Computed values

1. AgBiCl4, atomically thin sheet, +4% uniaxial strain along the shortest lattice vector, other dimensions fixed: DFT (PBE) calculated direct band gap 1.590 eV
2. CdMgO4Zn2 [Pmm2], -3% biaxial strain in (100), no Poisson relaxation: DFT (LDA) calculated direct band gap 0.889 eV